Computed values

RPBE//rev-vdW-DF2 predicts that SiCl3F* → SiCl2F* + Cl* on the Si-terminated tetragonal WSi2(112) surface (remark: DFT didn't follow the whole path; the saddle is mainly another motion than the bond's breaking) has an energy of the transition state relative to the gas-phase reactant of 0.86 eV. HSE06 predicts that Hf-site Co (CoHf) in monoclinic hafnium oxide (space group P2_1/c, monoclinic) (charge +1, spin 1, about C1 symmetry, nucleus: O with 1 Co at 1.86 Å and 2 Hf at 2.08 to 2.09 Å, 1.86 Å from the atom with the most spin) (remark: a lower, rearranged state exists; the ground state is unsure) has a principal ¹⁷O hyperfine value (smallest in size) of -6.04 MHz, a principal ¹⁷O hyperfine value (middle in size) of -12.4 MHz, a principal ¹⁷O hyperfine value (largest in size) of 14.9 MHz and a core-polarization part of the isotropic ¹⁷O hyperfine coupling of -4.64 MHz. HSE06 on r2SCAN geometries gives an O atom (bonded to 3 Ga and 1 Zn; to 2 Ga and 1 Zn without the defect; 3.50 Å from the defect) at an O vacancy holding two H (charge 0; as two H on metals; the missing O was bonded to 2 Ga and 2 Zn; nearest metals Ga at 1.9 Å, Zn at 2.3 Å, Zn at 2.7 Å, Zn at 3.0 Å and Ga at 3.0 Å) in Ga-Zn-O in the amorphous phase (Ga:Zn at. ratio 1:1) (remark: such values missed their lab check; a learned potential made the glass) a quadrupole coupling C_Q of ¹⁷O of -4.33 MHz. rev-vdW-DF2 gives the reaction TiCpCl3* + Al(CH3)3* → Al(CH3)3Cl* + TiCpCl2* on Al-terminated γ-TiAl(110) (remark: this method puts whole depositions too far uphill) a reaction energy (each species adsorbed separately) of -0.64 eV. r2SCAN+rVV10 gives tetragonal (P42/nmc) ZrO2 doped with 6.25 at.% Ce (cation basis) (fully relaxed Zr30Ce2O64 supercell, one special quasi-random structure) a mean Born effective charge of Ce of 5.41 e, a mean Born effective charge of Zr of 5.48 e and a mean Born effective charge of O of -2.74 e. PBEsol predicts that polar orthorhombic (Pca21) ZrO2 with Al on 6.25% of the cation sites and compensating vacancies on 1.56% of the O sites ((111) film, 0% biaxial strain, Zr30Al2O63 SQS cell, homogeneous polarization switching with polar and spacer layers interchanged) (remark: the same calculation in r2SCAN+rVV10 missed its lab check; real films switch at far lower fields) has an intrinsic coercive field from the path's steepest slope (forward) of 5.0 MV/cm and an intrinsic coercive field from the path's steepest slope (backward) of 3.3 MV/cm. PBEsol predicts that Cl at the Σ3(112)[1-10] symmetric tilt GB in fcc Cu (1.6 solutes per nm² of boundary) (remark: the same calculation in r2SCAN missed its lab check) has a segregation energy from its most stable site in bulk Cu (negative if bound) (most stable site) of -0.52 eV. r2SCAN gives an O atom (bonded to 1 Ga and 3 Zn; 3.07 Å from the defect) at interstitial H (charge -1; as H on metal; nearest metals Zn at 1.6 Å, Zn at 1.8 Å, Zn at 2.6 Å, Ga at 2.9 Å and Zn at 3.2 Å) in Ga-Zn-O in the amorphous phase (Ga:Zn at. ratio 1:5) (remark: not checked against measurements; a learned potential made the glass; usually not the lowest form at this charge; without the cell's charged background, about 0.2 eV higher per unit of positive charge; with the core hole its sign may differ) an initial-state O 1s binding-energy shift (relative to its element's mean in the defect-free film) of 0.22 eV and an initial-state O 1s binding-energy shift (relative to the same atom without the defect) of -0.21 eV. rev-vdW-DF2//r2SCAN+rVV10 gives atomic N adsorbed on amorphous SiO2 with 4.1 Si-CH3 per nm² (surface coverage 0.69 /nm²) (remark: not checked against measurements; one small patch, and a learned potential made the glass; at best metastable, as a reacted form is lower in r2SCAN+rVV10; a bond of the surface opens) an adsorption energy (negative if bound) of -1.28 eV and an adsorption energy (against half a free N2 molecule) of 3.87 eV. r2SCAN predicts that an O atom (bonded to 3 In and 1 Ga; 3.88 Å from the defect) at interstitial H (charge -1; as H on metal; nearest metals In at 1.9 Å, In at 1.9 Å, Ga at 2.5 Å, Ga at 2.6 Å and In at 3.2 Å) in In-Ga-O in the amorphous phase (In:Ga at. ratio 2:1) (remark: not checked against measurements; a learned potential made the glass; usually not the lowest form at this charge; includes a lasting rearrangement of the glass; without the cell's charged background, about 0.2 eV higher per unit of positive charge; with the core hole its sign may differ) has an initial-state O 1s binding-energy shift (relative to its element's mean in the defect-free film) of 0.00 eV and an initial-state O 1s binding-energy shift (relative to the same atom without the defect) of 0.08 eV. HSE06-D3(BJ)//r2SCAN+rVV10 predicts that the reaction PH3(g) → PH2* + H* (dissociative adsorption) at two neighbouring atoms of a step's edge (bare Si and bare Si) on bilayer-stepped 4H-SiC(000-1), otherwise H-saturated (lateral cell area of 2.62 nm²) (remark: r2SCAN+rVV10 missed its lab check on barriers; a barrierless path may exist; a spin crossing wasn't calculated; a structure isn't fully relaxed; its electronic state is in doubt) has a transition-state energy (relative to the separated reactants) of -0.64 eV. HSE06-D3(BJ)//r2SCAN+rVV10 predicts that the ligand transfer F* + SiCl2(CH3)2 → Cl* + SiFCl(CH3)2, which hands Cl to the added Al atom (originally bonded to 5 F) on α-AlF3 (01-12) surface with one additional AlF3 unit on it (A = 1.92 nm² per surface cell) (remark: r2SCAN+rVV10 missed its lab check on barriers; the barrier may be largely the molecule's release from another site) has an activation barrier (from the adsorbed state) of 1.66 eV, a transition-state energy (relative to the separated reactants) of 0.75 eV, a reverse barrier (from the adsorbed products) of 2.23 eV and an overall barrier (largest rise from any state to a later one, desorption included) of 1.66 eV. PBE0-D3(BJ)//ωB97X-D3(BJ) gives dissociative electron attachment to gas-phase GeBrI3 yielding GeI3⁻ + Br (remark: not checked against measurements) a thermochemical threshold energy at 0 K of -0.78 eV. r2SCAN predicts that Li_i in amorphous Y2Si2O7 (q = +1, midgap Fermi level, mean over the most stable site in each supercell) (remark: not checked against measurements; a learned potential made the glass; the glass settled further in some cells) has a solution energy (against bulk Li) of -2.18 eV and a solution energy (against a free Li atom) of -3.76 eV. ωB97X-D3(BJ) gives gaseous Ir(acac)⁻ (quartet, anion of: (acetylacetonato)iridium) (remark: a ground state's spin is unsure) a shortest Ir-O distance (center to ligand) of 2.198 Å, a longest Ir-O distance (center to ligand) of 2.204 Å and a O-Ir-O angle of 87 degrees. scalar-relativistic r2SCAN predicts that a free pair of neutral oxygen and zinc atoms (spin treatment: unrestricted, state: lowest found) has an expectation value of S² (0.125 Å apart) of 0.00, an expectation value of S² (0.15 Å apart) of 0.00, an expectation value of S² (0.2 Å apart) of 0.00, an expectation value of S² (0.25 Å apart) of 0.00, an expectation value of S² (0.3 Å apart) of 0.00 and an expectation value of S² (0.35 Å apart) of 0.00. RPBE + transition-state theory with r2SCAN vibrations predicts that the Ni-site vacancy at the Al/Ni-terminated surface of the CsCl-type NiAl(110) slab (without surface reconstruction) (remark: the same calculation in r2SCAN missed its lab check on pure metals' adatoms) has a log10 of the defect's own diffusion coefficient in cm²/s at 300 °C (across [001]) of -15.7, a log10 of the surface mass-transport diffusivity δD in cm³/s at 100 °C (across [001], stoichiometric crystal) of -40.7, a log10 of the surface mass-transport diffusivity δD in cm³/s at 300 °C (across [001], stoichiometric crystal) of -29.8 and a log10 of the surface mass-transport diffusivity δD in cm³/s at 400 °C (across [001], stoichiometric crystal) of -26.8. rev-vdW-DF2//PBE0-D3(BJ) gives the gas-phase reaction MeCpH → cyclo[C(CH2)CHCHCHCH] + H2 (MeCpH: 1-methylcyclopentadiene) (remark: not checked against measurements) a reaction enthalpy at 298 K of 106.5 kJ/mol. harmonic transition-state theory on RPBE//rev-vdW-DF2 gives the reaction MoO2(CH3C(O)CC(CH3)O)(acac)* → MoO2(acac)* + CH3C(O)CC(CH3)O* on Mo(110) (acac: acetylacetonate) (remark: the barrier may be too low, as DFT didn't follow the whole path; the barrier may be far too high, as the path may not begin at the reactant's lowest pose) a log10 of the backward rate constant in s⁻¹ (300 °C, per site at unit coverages) of 1.4. PBEsol ΔSCF on r2SCAN geometries gives an N atom (bonded to 6 Ti at 2.03 to 2.14 Å; 1.1 Å into the electrode from the electrode's outer plane) in a stack of amorphous HfO2 capacitor with TiN(111) electrodes and 5.2 excess O atoms per nm² (remark: atoms' shifts narrowly missed their lab check; one small model of the interface; the stack has a lower, rebuilt form) a core-level N 1s binding energy (from the Fermi level, calibrated to one measured line) of 397.90 eV, a core-level N 1s binding-energy shift (relative to the mean line inside the electrode) of 0.58 eV, an initial-state part of the N 1s shift (relative to the mean line inside the electrode) of 0.43 eV and a final-state (screening) part of the N 1s shift (relative to the mean line inside the electrode) of 0.15 eV. rev-vdW-DF2 gives adsorbed Si(CH3)(OC(CH3)(CHC(CH3)(O))) on ruthenium (0001) (remark: this method missed its lab check) a formation energy (against CH4(g), SiH4(g), H2O(g) and H2(g)) of 2.03 eV. B2GP-PLYP-D3(BJ)//ωB97X-D3(BJ) predicts that the gas-phase dissociative electron attachment e⁻ + BHMe2 → BHMe⁻ + CH3 (remark: not checked against measurements) has a thermochemical threshold energy at 0 K of 4.48 eV. r2SCAN predicts that the Σ75 (7-51)[11-2] symmetric tilt grain boundary in diamond-cubic C (remark: not checked against measurements) has a work of separation to the crystal's plain, relaxed faces of 8.44 J/m² and a work of cleaving the perfect crystal on the boundary's planes of 11.52 J/m². ωB97M-V/C-PCM//B3LYP-D4 gives the aqueous cleavage of the Si-O bond of SiF3-OSi(OH)2F (a cluster model of SiO2) by OH⁻ (3 further explicit waters, etchant at 1 mol/L, associative path) (remark: this method missed its lab check; the change with temperature is unreliable) a log10 of the Eyring rate per bond in s⁻¹ (80 °C, 1 mol/L of etchant) of 0.8. PBEsol on rescaled r2SCAN geometries predicts that H at a vacancy trap on the Ti sublattice of cubic titanium nitride (space group Fm-3m, cubic) (remark: not checked against measurements) has a log10 of the vacancies per host atom needed to trap half of the H (100 °C) of -26.0, a log10 of the vacancies per host atom needed to trap half of the H (400 °C) of -14.8 and a log10 of the vacancies per host atom needed to trap half of the H (800 °C) of -9.5. r2SCAN+rVV10 gives the reaction Si-O + H2 → Si-H + H-O of one molecule with one Si-O bond in amorphous Si2N2O (at one 1.6 Å bond picked as typical, with the attacked Si bonded to 3 O and 1 N, and the leaving O to 2 Si at an angle of 145° to the bond, in the product) (remark: a learned potential made the glass; the attacked bond doesn't fully break) a distance from the attacked Si to the leaving O of 1.86 Å, a distance from the attacked Si to the molecule's attacking H of 1.44 Å, a distance from the molecule's attacking H to the transferred H of 2.97 Å and a distance from the leaving O to the transferred H of 0.99 Å. r2SCAN on r2SCAN+rVV10 geometries gives a surface Ru atom (bonded to H, 6 Al and 4 Ru, and to 2 C of the adsorbate; 0.2 Å above the adsorbate-free surface's top heavy atom) beside intact adsorbed acetylacetone (enol) on pristine RuAl(110) (at a coverage of 1.00/nm²) a Bader charge of Ru (ground state) of -1.41 e and a Bader charge of Ru (with the core hole, counting its charge) of -1.30 e. r2SCAN gives tetragonal Ni2YGe2 (space group I4/mmm, tetragonal) (relaxed using the r2SCAN functional) a ballistic conductance per area (across the (001) plane) of 0.713 ×10¹⁵ S/m², a ballistic conductance per area (across the (100) plane) of 0.621 ×10¹⁵ S/m², a ballistic conductance per area (across the (110) plane) of 0.603 ×10¹⁵ S/m², a ballistic conductance per area (across the (101) plane) of 0.664 ×10¹⁵ S/m² and a ballistic conductance per area (across the (111) plane) of 0.630 ×10¹⁵ S/m². PBE0-D3(BJ)//ωB97X-D3(BJ) predicts that the gas-phase dissociative ionization e⁻ + SiH2(NEt2) → SiH(NEt2)⁺ + H + 2 e⁻ (remark: not checked against measurements) has a thermochemical threshold energy at 0 K of 9.86 eV. rev-vdW-DF2 predicts that the MoF5 adsorbate on a tetragonal MoSi2(112) slab with Si termination and a pre-existing H adlayer of 7.3 atoms nm⁻² (lateral cell area: 1.24 nm²) (remark: the surface itself rearranges; the layer rearranges into a higher form than its reference, and a lower one may exist) has a net Bader charge on the adsorbate of -1.83 e, a work function change on adsorption of 0.53 eV and a highest harmonic wavenumber of the adsorbate of 631 cm-1. LAK on r2SCAN geometries predicts that an O atom (bonded to 2 In and 2 Ga; 2.45 Å from the defect) at interstitial H (charge -1; as H on metal; nearest metals In at 1.8 Å, In at 1.8 Å, Ga at 2.7 Å, Ga at 3.1 Å and In at 3.2 Å) in amorphous InGaZnO4 (remark: such values missed their lab check; a learned potential made the glass; usually not the lowest form at this charge) has a quadrupole coupling C_Q of ¹⁷O of 1.90 MHz. optB88-vdW//r2SCAN+rVV10 predicts that HfCl4 adsorbed on a full inhibitor layer of benzoic acid (bound by PhCOOH + NH2* → C7H5O2* + NH3; 4.3 per nm²) on amorphous Si3N4 with 4.3 NH2 and 4.3 NH per nm² (1.16 nm² cell) (remark: not checked against measurements; one patch of a glass that a learned potential made; the slab has a lower form) has a molecular adsorption energy (negative if bound) of -0.54 eV.